Simulation summary

ordered Ge₀.₁₂₅Si₀.₈₇₅ (#35)
functional: GGA-PBEsol
formation energy per atom: 0.11 eV/atom